DFT results

When Ce substituting for Be in wurtzite beryllium oxide is calculated with HSE06, the nearest-neighbour Ce–O distance, charge state -1 is 2.19 angstrom, the off-center distance of the Ce dopant, charge state -1 is 0.24 angstrom, the nearest-neighbour Ce–O distance, charge state -2 is 2.17 angstrom, the off-center distance of the Ce dopant, charge state -2 is 0.36 angstrom, the nearest-neighbour Ce–O distance, charge state -3 is 2.18 angstrom and the off-center distance of the Ce dopant, charge state -3 is 0.36 angstrom. We ran r2SCAN on Ce substituting for Zr in zircon-type ZrSiO4 and found that its nearest-neighbour Ce–O distance, charge state -1 is 2.29 angstrom and its off-center distance of the Ce dopant, charge state -1 is 0.01 angstrom.